Computed values

| Crystal | System | Method | Remark | Result |
|---|---|---|---|---|
| dried a-SiO2 with strained, exposed Si atoms and 1.4 free OH groups per nm² | Si atom (in Cl5Si2; bonded to 3 Cl and Si) of reacted Si2Cl6 (split into Cl5Si2 (on O) and Cl (on Si)), adsorbed at a surface density of 0.69 × 10¹⁴ per cm² | r²SCAN ΔSCF on r²SCAN+rVV10 geometries | not checked against measurements; one small patch, and a learned potential made the glass; the surface is metastable, as it has a lower form; other products may be lower | Si 2p3/2 binding energy shift relative to Si bonded to 3 Cl and Si in gas-phase Si2Cl6 -0.49 eV; ΔBE_initial-state(Si 2p3/2) vs. Si bonded to 3 Cl and Si in Si2Cl6(g) 0.07 eV; relaxation contribution to the Si 2p3/2 chemical shift, referenced to silicon bonded to 3 Cl and one Si in the free Si2Cl6 molecule -0.56 eV |
| clean (-111) face of ZrO2 in the monoclinic phase | Si atom (in C3H9Si; bonded to 3 C, and to O of the surface) of reacted SiMe3(NHSiMe3) (split into C3H9Si (on O) and C3H10NSi (on Zr)), adsorbed at a surface density of 0.75 × 10¹⁴ per cm² | r²SCAN ΔSCF on r²SCAN+rVV10 geometries | not checked against measurements; other products may be lower | core-level Si 2p3/2 binding-energy shift (relative to Si bonded to N and 3 C in gaseous SiMe3(NHSiMe3)) -0.06 eV; initial-state part of the Si 2p3/2 shift (relative to Si bonded to N and 3 C in gaseous SiMe3(NHSiMe3)) 0.94 eV; final-state (screening) part of the Si 2p3/2 shift (relative to Si bonded to N and 3 C in gaseous SiMe3(NHSiMe3)) -1.00 eV |
| Mo(110), with half a layer of O in threefold hollows (2×1) | Si atom (bonded to 2 C and 2 N, and to O of the surface) of intact adsorbed SiMe2(NMe2)2, coverage 0.89 per nm² | r²SCAN ΔSCF on r²SCAN+rVV10 geometries | not checked against measurements | core-level Si 2p3/2 binding-energy shift (relative to Si bonded to 2 N and 2 C in gaseous SiMe2(NMe2)2, after adding the adsorbate-free surface's work function) 0.48 eV; initial-state part of the Si 2p3/2 shift (relative to Si bonded to 2 N and 2 C in gaseous SiMe2(NMe2)2, after adding the adsorbate-free surface's work function) 2.47 eV; final-state (screening) part of the Si 2p3/2 shift (relative to Si bonded to 2 N and 2 C in gaseous SiMe2(NMe2)2, after adding the adsorbate-free surface's work function) -1.99 eV |
| clean (100) surface of TiN | Si atom (in Cl3Si; bonded to 3 Cl, and to Ti of the surface) of reacted SiCl4 (split into Cl3Si (on Ti) and Cl (on Ti)), adsorbed at a surface density of 0.86 × 10¹⁴ per cm² | PBEsol ΔSCF on r²SCAN+rVV10 geometries | not checked against measurements; other products may be lower | Si 2p3/2 CLS relative to Si coordinated to 4 Cl in an isolated SiCl4 molecule, with the pre-adsorption surface work function added -5.24 eV |
| bare GaAs(110) | Si atom (in Cl3Si; bonded to 3 Cl, and to As of the surface) of reacted SiCl4 (split into Cl3Si (on As) and Cl (on Ga)), coverage 0.74 per nm² | PBEsol ΔSCF on r²SCAN+rVV10 geometries | not checked against measurements; other products may be lower | Si 2p3/2 CLS relative to Si coordinated to 4 Cl in an isolated SiCl4 molecule -2.41 eV |
| (2×2)-O_hcp/Ru(0001) at θ_O = 0.25 | Si atom (bonded to N and 3 C) of intact adsorbed SiMe3(NMe2), adsorbed at a surface density of 0.99 × 10¹⁴ per cm² | PBEsol ΔSCF on r²SCAN+rVV10 geometries | not checked against measurements; the hole is probably overscreened in this small cell | core-level Si 2p3/2 binding-energy shift (relative to Si bonded to N and 3 C in gaseous SiMe3(NMe2), after adding the adsorbate-free surface's work function) 0.04 eV |
| bare RuAl(110) | Si atom (in C2H6Si; bonded to 2 C, and to 2 Ru of the surface) of reacted SiMe2Cl2 (split into C2H6Si (on Ru) and 2 × Cl (on Al and Ru)), coverage 1.00 per nm² | PBEsol ΔSCF on r²SCAN+rVV10 geometries | not checked against measurements; other products may be lower | core-level Si 2p3/2 binding-energy shift (relative to Si bonded to 2 C and 2 Cl in gaseous SiMe2Cl2, after adding the adsorbate-free surface's work function) -3.87 eV |
| amorphous InGaZnO4 with 6.9 OH groups/nm² | Si atom (in C3H9Si; bonded to 3 C, and to O of the surface) of reacted SiMe3Cl (split into C3H9Si (on O) and Cl (on In)), adsorbed at a surface density of 0.86 × 10¹⁴ per cm² | r²SCAN ΔSCF on r²SCAN+rVV10 geometries | not checked against measurements; one small patch, and a learned potential made the glass; the surface is metastable, as it has a lower form; other products may be lower | shift of the silicon 2p3/2 binding energy from that of silicon bonded to 3 C and one Cl in trimethylsilyl chloride vapour -0.78 eV; initial-state part of the Si 2p3/2 shift (relative to Si bonded to 3 C and Cl in gaseous SiMe3Cl) -0.01 eV; final-state (screening) part of the Si 2p3/2 shift (relative to Si bonded to 3 C and Cl in gaseous SiMe3Cl) -0.77 eV |
| bare Rh(111) slab | Si atom (bonded to O and 3 C) of intact adsorbed SiMe3(OMe), adsorbed at a surface density of 1.01 × 10¹⁴ per cm² | PBEsol ΔSCF on r²SCAN+rVV10 geometries | not checked against measurements; the hole is probably overscreened in this small cell | core-level Si 2p3/2 binding-energy shift (relative to Si bonded to O and 3 C in gaseous SiMe3(OMe), after adding the adsorbate-free surface's work function) -0.11 eV |
| β-Si3N4(0001) termination carrying 6.0 NH2 + 6.0 NH per nm² | Si atom (in C2H7NSi; bonded to H and N, and to 2 N of the surface) of the adsorbed product of the step N-H* + N-SiH(NMe2)2* → (N)2SiH(NMe2)* + HNMe2 (earlier: SiH(NMe2)3 binds at N-H and loses NMe2 as HNMe2), adsorbed at a surface density of 0.67 × 10¹⁴ per cm² | r²SCAN ΔSCF on r²SCAN+rVV10 geometries | not checked against measurements; the product may have lower forms | core-level Si 2p3/2 binding-energy shift (relative to Si bonded to H and 3 N in gaseous SiH(NMe2)3) -1.33 eV; initial-state part of the Si 2p3/2 shift (relative to Si bonded to H and 3 N in gaseous SiH(NMe2)3) -0.17 eV; final-state (screening) part of the Si 2p3/2 shift (relative to Si bonded to H and 3 N in gaseous SiH(NMe2)3) -1.16 eV |
| hydroxylated monoclinic HfO2(-111), with 2.3 terminal OH and 2.3 bridging OH per nm² | Si atom (bonded to 4 Cl, and to O of the surface) of intact adsorbed SiCl4, coverage 0.76 per nm² | HSE06 ΔSCF on r²SCAN+rVV10 geometries | not checked against measurements; at best metastable, as a reacted form is lower | Si 2p3/2 CLS relative to Si coordinated to 4 Cl in an isolated SiCl4 molecule -1.30 eV |
| hydroxylated α-Al2O3(0001) termination with 15.3 μ-OH/nm² | Si atom (bonded to 2 H and 2 I, and to O of the surface) of intact adsorbed SiH2I2, adsorbed at a surface density of 0.73 × 10¹⁴ per cm² | r²SCAN ΔSCF on r²SCAN+rVV10 geometries | not checked against measurements | EB(Si 2p3/2) − EB(Si 2p3/2, Si bonded to 2 H and 2 I in SiH2I2 gas) -2.13 eV; initial-state Si 2p3/2 binding-energy shift vs. Si bound to 2 H and 2 I in SiH2I2(g) -1.27 eV; final-state component of the Si 2p3/2 CLS vs Si bonded to 2 H and 2 I in SiH2I2(g) -0.86 eV |
| pristine p(2×2)-reconstructed Si(100) with buckled dimers | Si atom (bonded to 3 H and N; one of 3 alike) of intact adsorbed trisilylamine, adsorbed at a surface density of 0.85 × 10¹⁴ per cm² | PBEsol ΔSCF on r²SCAN+rVV10 geometries | not checked against measurements; at best metastable, as a reacted form is lower | chemical shift of the silicon 2p3/2 binding energy relative to silicon bound to 3 H and N in SiH3(NSi2H6) vapour -0.61 eV |
| bare AlN(10-10) | Si atom (in C4H12NSi; bonded to 2 C and N, and to N of the surface) of reacted SiMe2(NMe2)2 (split into C4H12NSi (on Al and N) and C2H6N (on Al)), coverage 1.08 per nm² | HSE06 ΔSCF on r²SCAN+rVV10 geometries | not checked against measurements; other products may be lower | Si 2p3/2 core-level shift relative to Si bonded to 2 N and 2 C in gas-phase SiMe2(NMe2)2 0.22 eV |
| bare Ir(111) slab | Si atom (in ClSi; bonded to Cl, and to 3 Ir of the surface) of reacted SiCl2 (split into ClSi (on Ir) and Cl (on Ir)), adsorbed at a surface density of 0.98 × 10¹⁴ per cm² | RPBE ΔSCF on r²SCAN+rVV10 geometries | not checked against measurements; other products may be lower | Si 2p3/2 CLS relative to Si coordinated to 2 Cl in an isolated SiCl2 molecule, with the pre-adsorption surface work function added -3.90 eV |
| bare Cu(111) | Si atom (in C2H6Si; bonded to 2 C, and to 3 Cu of the surface) of the adsorbed product of the step SiMe3* → SiMe2* + Me* (earlier: SiMe3(NMe2) dissociates at its bond to NMe2), coverage 1.14 per nm² | PBEsol ΔSCF on r²SCAN+rVV10 geometries | not checked against measurements; the product may have lower forms | core-level Si 2p3/2 binding-energy shift (relative to Si bonded to N and 3 C in gaseous SiMe3(NMe2), after adding the adsorbate-free surface's work function) -1.57 eV |